{"formula": "amorphous Al2O3 with 7.2 OH per nm²", "case": "surface Al atom (bonded to 5 O, and to N of the adsorbate; 1.9 Å below the adsorbate-free surface's top heavy atom) beside intact adsorbed HNEtMe, coverage 0.90 per nm²", "xc": "r2SCAN ΔSCF on r2SCAN+rVV10 geometries", "remark": "one small patch, and a learned potential made the glass; the surface is metastable, as it has a lower form", "Al 2p3/2 relative binding energy (substrate line set to zero) [eV]": 0.46, "initial-state contribution to the substrate-referenced aluminum 2p3/2 binding-energy shift [eV]": 0.41, "Al 2p3/2 core-level shift from the substrate line (final-state part only) [eV]": 0.05}
{"formula": "bare RuAl(110)", "case": "surface Al atom (bonded to 6 Ru and 2 Al, and to O of the adsorbate; 0.1 Å above the adsorbate-free surface's top heavy atom) beside intact adsorbed AlMe2(OiPr), coverage 1.00 per nm²", "xc": "RPBE ΔSCF on r2SCAN+rVV10 geometries", "remark": "its lab check passed, but had no case like this; at best metastable, as a reacted form is lower", "Al 2p3/2 relative binding energy (substrate line set to zero) [eV]": 0.68}